{"formula": "gaseous AlF3(C2H4)", "case": "name: (ethylene)trifluoroaluminium", "xc": "CCSD(T)//ωB97X-D3(BJ)", "remark": "not checked against measurements", "vertical IE [eV]": 12.74, "AIE (cation is a loosely bound fragment complex) [eV]": 10.71, "EA_ad (rearranged anion structure) [eV]": 1.34, "vertical photodetachment energy of the anion in its rearranged form [eV]": 2.68}
{"formula": "amorphous InGaZnO4 of low density (4.75 g/cm³)", "case": "O atom (bonded to 1 In and 3 Zn; 3.62 Å from the defect) at an O vacancy holding one H (charge +1; as H on metal; the missing O was bonded to 2 In and 1 Ga; nearest metals Ga at 1.8 Å, In at 2.3 Å, In at 2.4 Å, Ga at 3.3 Å and Zn at 3.4 Å)", "xc": "LAK on r2SCAN geometries", "remark": "such values missed their lab check; a learned potential made the glass", "¹⁷O quadrupolar coupling constant C_Q [MHz]": 2.98}